Simulation summary

SiO2 on Si0.5Ge0.5(001) strained to Si, Si dangling bond (backed by two Si and one Ge, a centre of the Pb family) with added F near the interface, 0.9 Å into the Si0.5Ge0.5 from interface 1
functional: HSE
remark: one site in one model; shallow levels aren't counted; a lower structure may be missing
stable charge across the gap of Si0.5Ge0.5: 0.00 e